DFT results

When the (100) surface of Y3Ag8 (space group C2/m) (9.1 Å film) is calculated with DFT-r2SCAN, the γ_surf is 1.11 J/m².

When MgTiTa (110) (space group P4/nmm) (6.9 Å slab) is calculated with HSEsol (remark: doubtful: it includes the strain energy of another functional's geometry), the γ_surf is 1.90 J/m².

We ran PET-OMat-S+D3(BJ) (machine-learned potential) on tetragonal NaBH4 (001) (space group P4_2/nmc) (11.6 Å slab) and found that its γ_surf is 0.28 J/m².

We ran PET-OMat-S (machine-learned potential) on Sc5Co (100) (space group C2/m) (15.2 Å slab) and found that its γ_surf is 0.83 J/m².